First-principles data

Sb substituting for Si at the coincidence interface of tetragonal MoSi2(110) with Ta-terminated WC-type TaN(0001), one solute atom per 0.71 nm², matched at 4:9 surface cells, rotated by 0.1°, TaN strained by 2.8% and 2.5% by r²SCAN (remark: not checked against measurements; an idealized interface, with no sites tried inside the TaN; the host has moments that may be an artifact; the conductor would break within itself first) -> E_seg at the TaN fracture surface vs. a bulk MoSi2 substitutional site (negative = bound) -3.63 eV